1. the reaction 2 RuCp2(g) + 3 SiH3N(CH3)2(g) → Ru2Si3(s) + 3 CH3NCH2(g) + 10 C2H2(g) + 6 H2(g): ωB97M-V with measured sublimation enthalpies and rev-vdW-DF2's formation energy of the solid (remark: this method missed its lab check) reaction enthalpy at 298 K 20.08 eV
2. the reaction 1/2 [RhCl(CO)2]2(g) + 1/2 HCOOH(g) → Rh(s) + 1/2 CO2(g) + 2 CO(g) + HCl(g): ωB97M-V with measured sublimation enthalpies (remark: this method missed its lab check) reaction enthalpy at 298 K 0.48 eV
3. the reaction NbBr5(g) + 13/4 SiH3N(CH3)2(g) → NbSi2(s) + 5/4 SiBr4(g) + 13/4 CH3NCH2(g) + 13/2 H2(g): ωB97M-V with measured sublimation enthalpies and rev-vdW-DF2's formation energy of the solid (remark: this method missed its lab check) reaction enthalpy at 298 K 1.11 eV
4. reaction TiCl4(g) + SiCl4(g) + 4 H2(g) → TiSi(s) + 8 HCl(g): CCSD(T) with measured sublimation enthalpies and rev-vdW-DF2's formation energy of the solid reaction enthalpy at 298 K 5.51 eV
5. the reaction Mo(N(CH3)2)4(g) → Mo(s) + 2 HN(CH3)2(g) + 2 CH3NCH2(g): ωB97M-V with measured sublimation enthalpies (remark: this method missed its lab check) reaction enthalpy at 298 K -0.29 eV
6. deposition of WSi2(s) from WO2Cl2(g) and 10 SiH3Cl(g), releasing 6 SiCl2(g), 2 SiO(g) and 15 H2(g): ωB97M(2) with measured sublimation enthalpies and rev-vdW-DF2's formation energy of the solid (remark: the same calculation in ωB97M-V missed its lab check) reaction enthalpy at 298 K 9.15 eV
7. reaction Ru(dmpd)2(g) + 14 HCOOH(g) → Ru(s) + 28 CO(g) + 25 H2(g), dmpd: 2,4-dimethylpentadienyl: ωB97M-V with measured sublimation enthalpies (remark: this method missed its lab check) reaction enthalpy at 298 K 22.42 eV
8. reaction Co(EtCp)2(g) + 2/3 Si3H8(g) → CoSi2(s) + 2 cyclo[C(CHCH3)CHCHCHCH](g) + 11/3 H2(g): ωB97M-V with measured sublimation enthalpies and rev-vdW-DF2's formation energy of the solid (remark: this method missed its lab check) reaction enthalpy at 298 K -0.31 eV
9. reaction Ir(EtCp)(chd)(g) + 69/2 H2O2(g) → Ir(s) + 13 CO2(g) + 43 H2O(g), chd: 1,3-cyclohexadiene: ωB97M-V with measured sublimation enthalpies (remark: this method missed its lab check) reaction enthalpy at 298 K -112.66 eV
10. reaction 3 MoO2Cl2(g) + 5 Si2Cl6(g) + 6 H2(g) → Mo3Si(s) + 9 SiCl4(g) + 6 H2O(g): CCSD(T) with measured sublimation enthalpies and rev-vdW-DF2's formation energy of the solid reaction enthalpy at 298 K -8.84 eV
11. formation of solid MoSi2 from MoO2Cl2(g) and 3 SiH4(g) with release of SiCl2(g), 4 H2(g) and 2 H2O(g): ωB97M(2) with measured sublimation enthalpies and rev-vdW-DF2's formation energy of the solid (remark: the same calculation in ωB97M-V missed its lab check) reaction enthalpy at 298 K -2.03 eV
12. the reaction 2 Ni(tmeda)Cl2(g) + 8/7 SiH3CH3(g) → Ni2Si(s) + 2 tmeda(g) + 1/7 SiCl4(g) + 8/7 CH3(g) + 24/7 HCl(g), tmeda: tetramethylethylenediamine: ωB97M(2) with measured sublimation enthalpies and rev-vdW-DF2's formation energy of the solid (remark: the same calculation in ωB97M-V missed its lab check) reaction enthalpy at 298 K 3.09 eV
13. reaction 3 Ir(acac)(CO)2(g) + 5 SiH4(g) → Ir3Si5(s) + 3 CH3C(O)CHCCH2(g) + 3/2 CO2(g) + 9/2 CO(g) + 10 H2(g) + 3/2 H2O(g), acac: acetylacetonate: CCSD(T) with measured sublimation enthalpies and rev-vdW-DF2's formation energy of the solid reaction enthalpy at 298 K 0.59 eV
14. reaction TaCp(CO)4(g) + 3/2 [AlI3]2(g) + 5 H2(g) → Al3Ta(s) + CpH(g) + 4 CO(g) + 9 HI(g): CCSD(T) with measured sublimation enthalpies and rev-vdW-DF2's formation energy of the solid reaction enthalpy at 298 K 11.25 eV
15. reaction RhCp(CO)2(g) + 2 Al(C2H5)3(g) → RhAl(s) + AlCp(g) + 6 C2H4(g) + 2 CO(g) + 3 H2(g): ωB97M(2) with measured sublimation enthalpies and rev-vdW-DF2's formation energy of the solid (remark: the same calculation in ωB97M-V missed its lab check) reaction enthalpy at 298 K 4.49 eV
16. reaction Ti(N(CH3)2)2Cl2(g) + 3/2 [AlI3]2(g) + 7/2 H2(g) → TiAl(s) + 2 AlCl(g) + 2 CH3NCH2(g) + 9 HI(g): CCSD(T) with measured sublimation enthalpies and rev-vdW-DF2's formation energy of the solid reaction enthalpy at 298 K 15.80 eV
17. Pt(PF3)4(g) + 1/3 Si3H8(g) → PtSi(s) + 4 PF3(g) + 4/3 H2(g): CCSD(T) with measured sublimation enthalpies and rev-vdW-DF2's formation energy of the solid reaction enthalpy at 298 K 0.01 eV
18. reaction CoCp2(g) + 2 Al(CH3)2Cl(g) + 6 H2(g) → CoAl(s) + Al(CH3)Cl2(g) + 2 CH3CHCH2(g) + 2 C2H4(g) + CH3(g) + 2 CH4(g): ωB97M-V with measured sublimation enthalpies and rev-vdW-DF2's formation energy of the solid (remark: this method missed its lab check) reaction enthalpy at 298 K -2.55 eV
19. the reaction Ti(CH3)2Cp2(g) + 2 SiH4(g) → TiSi2(s) + 6 C2H4(g): ωB97M(2) with measured sublimation enthalpies and rev-vdW-DF2's formation energy of the solid (remark: the same calculation in ωB97M-V missed its lab check) reaction enthalpy at 298 K 0.68 eV
20. reaction 3 Ir(CH2CHCH2)3(g) + SiH2Cl2(g) → Ir3Si(s) + 9/2 CH3CHCH2(g) + 9/2 CH2CCH2(g) + 2 HCl(g): CCSD(T) with measured sublimation enthalpies and rev-vdW-DF2's formation energy of the solid reaction enthalpy at 298 K 2.50 eV
21. reaction 1/2 [NiCl2]2(g) + H2(g) → Ni(s) + 2 HCl(g): ωB97M(2) with measured sublimation enthalpies (remark: the same calculation in ωB97M-V missed its lab check) reaction enthalpy at 298 K -0.37 eV
22. reaction Ni(iPr-dad)2(g) + 2 SiH3Cl(g) → NiSi(s) + 10/3 CH3CHCH2(g) + SiCl2(g) + 2 CH3CN(g) + 2 HCN(g) + 5 H2(g), iPr-dad: 1,4-diisopropyl-1,4-diazabutadiene: ωB97M-V with measured sublimation enthalpies and rev-vdW-DF2's formation energy of the solid (remark: this method missed its lab check) reaction enthalpy at 298 K 5.09 eV
23. reaction Sc(N(CH3)2)3(g) + 3 Al(C2H5)3(g) → Al3Sc(s) + 3 CH3NCH2(g) + 9 C2H4(g) + 6 H2(g): ωB97M-V with measured sublimation enthalpies and rev-vdW-DF2's formation energy of the solid (remark: this method missed its lab check) reaction enthalpy at 298 K 9.70 eV
24. the reaction Ni(tmeda)Cl2(g) + 2 SiH3CH3(g) → NiSi2(s) + tmeda(g) + C2H2(g) + 4 H2(g) + 2 HCl(g), tmeda: tetramethylethylenediamine: ωB97M-V with measured sublimation enthalpies and rev-vdW-DF2's formation energy of the solid (remark: this method missed its lab check) reaction enthalpy at 298 K 3.56 eV